Simulation summary

reaction cyclo[CH2CH2CH2CH2CH2CH2]* → cyclo[CH2CH2CH2CH2CH2CH]* + H* on Al-terminated γ-TiAl(110) / harmonic transition-state theory on rev-vdW-DF2 (remark: this method missed its lab check on barriers) / log10 of the forward rate constant in s⁻¹ at 200 °C -1.8 / log10 of the forward rate constant in s⁻¹ at 300 °C 0.6 / log10 of the forward rate constant in s⁻¹ at 400 °C 2.3 / common logarithm of the reaction probability per molecule striking the surface from the gas at 300 °C -11.3
gaseous WCp(CO)⁻, singlet, anion of: carbonyl(cyclopentadienyl)tungsten / ωB97X-D3(BJ) (remark: a ground state's spin is unsure; the ion may have a lower form) / minimum center–ligand bond length r(W–C) 1.899 Å / longest W–C distance from the central atom to a ligand 2.384 Å / angle between the W–C bond and the W–Cp centroid vector 119 °
InGaZnO4 in a low-density amorphous state at 5.24 g/cm³, O atom (bonded to 1 Ga and 2 Zn; to 1 In, 1 Ga and 1 Zn without the defect; 3.25 Å from the defect) at interstitial H (charge +1; as a hydroxyl; nearest metals Zn at 2.6 Å, Zn at 2.6 Å, In at 2.8 Å, In at 2.9 Å and Ga at 3.2 Å) / LAK on r2SCAN geometries (remark: such values missed their lab check; a learned potential made the glass) / oxygen-17 quadrupolar coupling C_Q 4.71 MHz
aqueous half-reaction [Au(OH)(H2O)3]²⁺ + 2 e⁻ ⇌ [Au(OH)(H2O)] + 2 H2O / ωB97M-V/SMD//B3LYP-D4 with no outer waters and a literature proton hydration energy (remark: this method missed its lab check; the method's mean absolute error on like measurements is 0.49 V) / E°_red (vs. SHE) 1.81 V
the aqueous cleavage of the Si-O bond of Si(OH)-O at a corner of the prism Si6O9, on the edge between its two triangles, whose other corners bear H (a cluster model of SiO2) by water, 3 further explicit waters, in pure water, associative path / ωB97M-V/C-PCM//B3LYP-D4 (remark: this method missed its lab check) / relative Gibbs energy of the pre-reactive complex (25 °C, separated reactants as zero) 18.4 kJ mol⁻¹ / relative Gibbs energy of TS1 (Si-O formation, 25 °C, separated reactants taken as zero) 49.1 kJ mol⁻¹ / relative Gibbs energy of intermediate 1 (adduct, 25 °C, separated reactants = 0) 45.7 kJ mol⁻¹ / Gibbs free energy of the second intermediate (adduct) relative to the separated reactants at 25 °C 90.8 kJ mol⁻¹ / Gibbs free energy of the third transition state (Si–O cleavage with 2 H transfers) relative to the separated reactants at 25 °C 104.3 kJ mol⁻¹ / G(product complex) − G(separated reactants) at 25 °C 15.4 kJ mol⁻¹
TiN(111) with a full monolayer of O at the next-layer N lattice sites and 1/3 ML H bonded to O, reaction O-H* + RuCpEt(CO)2 → O-RuEt(CO)2* + CpH (RuCpEt(CO)2 = dicarbonyl(cyclopentadienyl)(ethyl)ruthenium), 0.93 nm² surface unit cell / RPBE//r2SCAN+rVV10 (remark: not checked against measurements) / reaction energy from the separated reactants to the separated products 0.69 eV
the reaction Ru(C2H5)Cp(CO)2(g) → Ru(s) + 3/2 C2H4(g) + 2 C2H2(g) + 2 CO(g) / CCSD(T) with measured sublimation enthalpies / enthalpy change of the reaction at 298 K 5.55 eV
isolated neutral Fe–Ba atom pair, spin treatment: unrestricted, state: lowest found / scalar-relativistic r2SCAN / ⟨S²⟩ value at R = 1.3 Å 0.00 / ⟨S²⟩ value at R = 1.4 Å 0.00 / ⟨S²⟩ value at R = 1.5 Å 0.00 / ⟨S²⟩ value at R = 1.6 Å 0.00 / ⟨S²⟩ value at R = 1.8 Å 2.05 / ⟨S²⟩ value at R = 2 Å 2.19
amorphous Ga-Zn-O with Ga:Zn = 5:1, Ga atom (neighbours O at 1.84, 1.84 and 1.85 Å; H at 1.57 Å; nearest metal Ga at 3.08 Å; 1.57 Å from the defect) at interstitial H (charge -1; as H on metal; nearest metals Ga at 1.6 Å, Ga at 2.1 Å, Ga at 3.0 Å, Ga at 3.1 Å and Zn at 3.3 Å) / r2SCAN ΔSCF (remark: not checked against measurements; a learned potential made the glass; usually not the lowest form at this charge; includes a lasting rearrangement of the glass; without the cell's charged background, about 0.2 eV higher per unit of positive charge) / Ga 2p core-level shift (CLS) from the mean Ga binding energy in the pristine film 0.18 eV
gas-phase dissociation Sn(allyl)⁻ (rearranged) → Sn⁻ + allyl / ωB97M-V//ωB97X-D3(BJ) (remark: not checked against measurements) / dissociation energy at 0 K 1.57 eV
amorphous HfO2 surface bearing 6.7 OH groups per nm², dicarbonyl(cyclopentadienyl)(ethyl)ruthenium adsorbed, 1.19 nm² surface unit cell / optB88-vdW//r2SCAN+rVV10 (remark: not checked against measurements; one patch of a glass that a learned potential made) / ΔE_ads for the molecularly adsorbed state (negative = stable) -1.15 eV
reaction MoHCp2* → MoCp2* + H* on Mo(321) / RPBE//rev-vdW-DF2 (remark: this method puts whole depositions too far uphill) / ΔE_r (each adsorbed species calculated separately) -0.33 eV
protolytic equilibrium [Mo(OH)4(H2O)2] ⇌ [Mo(OH)5(H2O)]⁻ + H⁺ in aqueous medium / r2SCAN-D4/SMD//B3LYP-D4 with no outer waters and a literature proton hydration energy (remark: the same calculation in ωB97M-V/SMD missed its lab check; the method's mean absolute error on like measurements is 4.0 log units) / dissociation constant (pKa, 25 °C) 9.6
silicon–oxygen bond rupture in a cluster model of P2O5–SiO2 glass, SiF3-OPO(OH)2, through acid hydrolysis with the H3O⁺ ion in aqueous media, extra explicit waters: 3, etchant: 1 M, mechanism: associative / r2SCAN-D4/SMD//B3LYP-D4 (remark: this method missed its lab check; in ωB97M-V/SMD it lies below a neighboring minimum, so is no barrier from that side; probably too high, as the hydronium must stay beside the bond) / ΔG(separated reactants → TS2) at 25 °C with 2 H transfers in TS2 -0.2 kJ mol⁻¹
diamond cubic silicon, vacancy complexed with a Te substitutional, charge -1, spin 1/2, about Cs symmetry, nucleus: Si with 4 Si at 2.36 to 2.39 Å, 4.05 Å from the atom with the most spin, mean of 2 alike / r2SCAN on HSE06 geometries / atomic spin population (Voronoi partitioning) 0.032 electrons
monoclinic Au2Ni4Si7 [C2/m], relaxed using the r2SCAN functional, b the shortest axis and a the longest / r2SCAN + spin-orbit coupling / Fermi velocity averaged over the Fermi surface 8.30 ×10⁵ m/s
second transition state in the aqueous cleavage of the B-O bond of B(OH)2-OSi(OH)3 (a cluster model of borosilicate glass) by water (helped by H3PO4), 3 further explicit waters, etchant at 1 mol/L, associative path; at this point: 2 H transfers / ωB97M-V/SMD//B3LYP-D4 / Wiberg bond order (WBO) of the boron–oxygen bond to the leaving group 0.54 / net atomic charge of the boron centre from intrinsic atomic orbitals 0.90 e / intrinsic atomic orbital (IAO) charge of the departing oxygen -0.82 e
3L InSe (AbbA BccB CaaC), anions in capital letters, lowest plane first, gate-doped equally from both sides, carrier distribution at 300 K, atoms not allowed to move / rev-vdW-DF2 with spin-orbit coupling (remark: not checked against measurements; rough if the carriers fill a light pocket) / E_F − E_VBM at a hole doping of 3×10¹³ cm⁻² 9 meV / E_F − E_VBM at a hole doping of 1×10¹³ cm⁻² 45 meV / E_F − E_VBM at a hole doping of 0.3×10¹³ cm⁻² 78 meV / Fermi energy minus conduction-band-edge energy for a 2D electron concentration of 0.3×10¹³ cm⁻² 68 meV / Fermi energy minus conduction-band-edge energy for a 2D electron concentration of 1×10¹³ cm⁻² 147 meV / Fermi energy minus conduction-band-edge energy for a 2D electron concentration of 3×10¹³ cm⁻² 409 meV
Mg occupying one Hf site in a monoclinic HfO2(010) stack with Mo(110) top and bottom electrodes and extra O at an areal density of 5.6 nm⁻², 3.2 angstrom from the electrode's outer atomic plane at interface no. 1, inside monoclinic HfO2, bonding partners 7 O, 9.4×10¹³ per square centimetre / PBEsol (remark: one site in one model) / electrons donated by the defect to the electrode (Bader) -0.64 / Q_Bader(Mg) 1.75 e
clean In2O3(111) slab with the bixbyite structure, reaction In* + 3 Hhfac(g) → In vacancy holding 3 H + In(hfac)3(g) at a top In atom (originally bonded to 5 O), surface unit cell of 1.78 nm² / r2SCAN+rVV10 (remark: this method missed its lab check on which materials etch) / net reaction energy per atom removed -1.48 eV
bare alpha-Al2O3 (0001), C atom (bonded to 2 H and 2 C; one of 2 alike) of intact adsorbed Ru(EtCp)2, coverage = 0.73/nm2 / r2SCAN ΔSCF on r2SCAN+rVV10 geometries (remark: not checked against measurements) / core-level C 1s binding-energy shift (relative to C bonded to 2 H and 2 C in gaseous Ru(EtCp)2) -0.02 eV / initial-state part of the C 1s shift (relative to C bonded to 2 H and 2 C in gaseous Ru(EtCp)2) 0.84 eV / final-state (screening) part of the C 1s shift (relative to C bonded to 2 H and 2 C in gaseous Ru(EtCp)2) -0.86 eV
diffusion of subsurface O toward the Pd(111) surface, from the preferred subsurface site in the top 2.15 Å to the preferred adsorption site, at 1.7 O atoms per nm² / r2SCAN+rVV10 + harmonic transition-state theory on rescaled rev-vdW-DF2 geometries and vibrations / log₁₀ k (T = 200 °C, k in s⁻¹) 9.8 / log₁₀ k (T = 300 °C, k in s⁻¹) 10.4 / log₁₀ k (T = 400 °C, k in s⁻¹) 10.8
polar o-ZrO2 with 3.12% of the cations replaced by Mg and 1.56% of the O sites left vacant as compensation, -1% biaxial strain relative to the polar phase's (001) plane, lowest-energy orientation for this phase, one Zr31MgO63 SQS cell / r2SCAN+rVV10 / crystal volume per cation-sublattice site 33.43 Å3 / σ_in-plane, mean (+ tensile, − compressive) -4.6 GPa
SiO2 on strain-relaxed Si0.25Ge0.75(001), Ge atom (bonded to 1 H at 1.53 Å, 1 Si at 2.34 Å and 2 Ge at 2.46 to 2.48 Å; 0.5 Å into the Si0.25Ge0.75 from the interface) in a stack / HSE06 ΔSCF (remark: atoms' shifts narrowly missed their lab check; one small model of the interface; the alloy is an ordered stand-in) / Ge 2p BE shift (reference: mean peak position inside the Si0.25Ge0.75) 0.22 eV
Si0.5Ge0.5(100)-(2×1), with one H on each dimer atom, etch step (*Ge)(*GeH)(*Si)SiH + H2O(g) → (*Ge)(*Si)SiH(OH) + *GeH2 (H2O breaking the Si-Ge dimer bond), at a site where one Si atom starts bonded to H at 1.49, Si at 2.36, Ge at 2.40, Ge at 2.45 Å, 1.22 nm² cell / transition-state theory on RPBE//r2SCAN+rVV10 (remark: r2SCAN+rVV10 missed its lab check on barriers; one random arrangement of the alloy) / log10 of the reaction rate per free site (s⁻¹) from the gas at 1 Torr and 25 °C -20.0 / log10 of the reaction rate per free site (s⁻¹) from the gas at 1 Torr and 250 °C -10.2 / log10 of the reaction rate per free site (s⁻¹) from the gas at 1 Torr and 600 °C -4.9
P-segregated Rh(111)/wz-AlN(000-1) coincidence interface, N-terminated, 0.75 nm² of interface per solute atom, surface cell ratio 4:3, relative rotation 30°, residual AlN strain -0.1% / -0.1% / PBEsol (remark: the same calculation in r2SCAN missed its lab check; an idealized interface, with no sites tried inside the AlN; includes a transfer of charge that parted faces wouldn't have) / ΔW_sep per solute atom (Rice-Wang), solute on the AlN fracture surface, negative for embrittlement -2.11 eV
hydrogen interstitial defect in a-In-Ga-O, In/Ga = 3/1, 180-atom supercell, sample 6 / HSE06 + transition-state theory with r2SCAN prefactors (remark: a learned potential made the glass; the activation energy is too high, to judge by measurements) / log10(D [cm²/s]) (q = +1, T = 100 °C) -15.1 / log10(D [cm²/s]) (q = +1, T = 200 °C) -12.5 / log10(D [cm²/s]) (q = +1, T = 300 °C) -10.8 / log10(D [cm²/s]) (q = +1, T = 400 °C) -9.6
amorphous oxide with a metal composition of In:Ga:Zn = 2:2:1, Ga atom (bonded to 4 O; 2.96 Å from the defect) at interstitial H (charge +1; as a hydroxyl; nearest metals In at 2.3 Å, In at 2.6 Å, In at 2.7 Å, In at 2.7 Å and Ga at 3.0 Å) / LAK on r2SCAN geometries (remark: such values missed their lab check; a learned potential made the glass; includes a lasting rearrangement of the glass) / ⁷¹Ga quadrupole coupling C_Q (eQV_zz/h) 19.6 MHz
the gas-phase dissociative ionization e⁻ + SnMe2(iPr) → SnMe2 + iPr⁺ + 2 e⁻ / ωB97M-V//ωB97X-D3(BJ) (remark: not checked against measurements) / minimum energy thermochemically required for the reaction at 0 K 8.57 eV
the aqueous cleavage of the Si-N bond of Si(NH2)2F-NHSiH3 (a cluster model of silicon nitride) by H2F3⁻, 3 further explicit waters, etchant at 1 mol/L, associative path / B3LYP-D4/C-PCM (remark: this method missed its lab check; probably overstates the barrier, as another protonated group would leave first; ωB97M-V's Si-N barriers are far below those from measured etch rates) / free energy rise between the two structures that determine the ωB97M-V barrier (25 °C) 44.2 kJ mol⁻¹
gaseous SiF4(NMe3), name: tetrafluoro(trimethylamine)silicon / PBE0-D3(BJ)//ωB97X-D3(BJ) (remark: not checked against measurements; the ion is at best metastable; a dipole-bound anion wouldn't show in this basis) / EA (adiabatic, anion made up of loosely associated fragments) -0.65 eV
tetragonal Pb2Au [I4/mcm], r2SCAN-relaxed structure / PBEsol + Boltzmann transport with a constant mean free path (remark: not checked against measurements) / transverse orbital magnetoresistance Δρ/ρ at Bλ = 100 T nm (averaged over three axes) 1.9 % / transverse orbital magnetoresistance Δρ/ρ at Bλ = 1000 T nm (averaged over three axes) 44 % / longitudinal orbital magnetoresistance Δρ/ρ at Bℓ = 100 T nm, averaged over three axes 1.1 % / longitudinal orbital magnetoresistance Δρ/ρ at Bℓ = 1000 T nm, averaged over three axes 26 %